At the r2SCAN+rVV10 level, the etch step (*Ge)(*GeF)(*Si)SiF → (*Ge)(*Si)SiF2 + *Ge (F moving from its neighbour; once the site has reacted with 1 F2) on bare Si0.5Ge0.5(100), with buckled dimers (p(2×2)) (1.22 nm² cell) (remark: one random arrangement of the alloy) shows a length of the newly formed Si–F bond in the product of 1.60 Å. At the r2SCAN+rVV10 level, the etch step (*O)3SiF + HF(g) + H2O(g) → (*O)2SiF2 + *OH + H2O(g) (HF breaking the Si-O back bond, with H2O as the proton's relay) on amorphous SiO2 with 4.1 F per nm² (at the Si that starts bonded to F at 1.56, O at 1.61, O at 1.62 and O at 1.64 Å, whose 1.64 Å bond breaks, 1.45 nm² cell) (remark: one patch of a glass that a learned potential made; one site of one small amorphous model; the surface is metastable, as it has a lower form) shows a length of the newly formed Si–F bond in the product of 1.57 Å and a length of the newly formed O–H bond in the product of 0.96 Å. At the r2SCAN+rVV10 level, the etch step (*Si)2(*SiI)SiI + HF(g) → (*Si)2(*SiI)SiF + HI(g) (HF replacing I) on Si(100)-(2×1), with one I on each dimer atom (1.18 nm² cell) (remark: includes the strain of a crowded layer) shows a length of the newly formed Si–F bond in the product of 1.60 Å. At the r2SCAN+rVV10 level, the etch step (*C)3Si• + IF5(g) → (*C)3SiF + IF4(g) (the dangling bond taking F from IF5) on 4H-SiC(0001), with one H on each top Si atom (0.98 nm² cell) (remark: on the hexagonally stacked one of this polytype's two terraces) shows a length of the newly formed Si–F bond in the product of 1.61 Å.